HfZrO4 [Pc], N on O's site next to Y on Zr's site, polar orthorhombic phase, Hf and Zr in alternate (001) planes, charge +1, spin 1/2, on the O site with 2 Hf and 1 Zr at a mean 2.11 Å, about C1 symmetry, nucleus: O with 2 Zr at 2.04 to 2.12 Å and 1 Hf at 2.20 Å, 2.61 Å from the atom with the most spin; r2SCAN on HSE06 geometries; quadrupole coupling eQVzz/h of ¹⁷O: 1.27 MHz; net spin on the atom (in its Voronoi cell): 0.033 electrons
monoclinic hafnia [P2_1/c, No. 14], pair made of Sc at the Hf position and W at the Hf position, charge 0, spin 1/2, about C1 symmetry, nucleus: O with 1 W at 1.90 Å, 1 Hf at 2.10 Å and 1 Sc at 2.26 Å, 1.9 Å from the atom with the most spin; r2SCAN on HSE06 geometries; quadrupole coupling eQVzz/h of ¹⁷O: -2.50 MHz; net spin on the atom (in its Voronoi cell): 0.032 electrons
monoclinic zirconium dioxide [P2_1/c, No. 14], Se at the O position, charge -1, spin 1/2, on the O site with 3 Zr at a mean 2.09 Å, about C1 symmetry, nucleus: O with 4 Zr at 2.14 to 2.28 Å, 2.14 Å from the atom with the most spin; r2SCAN on HSE06 geometries; quadrupole coupling eQVzz/h of ¹⁷O: -0.40 MHz; net spin on the atom (in its Voronoi cell): 0.063 electrons
α-aluminum oxide, pair made of C at the Al position and Ga at the Al position, charge +2, spin 1/2, about C1 symmetry, nucleus: O with 3 Al at 1.86 to 2.02 Å, with the most spin; r2SCAN on HSE06 geometries; quadrupole coupling eQVzz/h of ¹⁷O: -10.4 MHz; net spin on the atom (in its Voronoi cell): 0.664 electrons